When nickel platinum silicide (NiPt₃Si₄) (space group P2₁/m, monoclinic) is calculated with r2SCAN, the Re(ε) at 633 nm is 8.1 and the imaginary relative permittivity (2nk) at 633 nm is 14.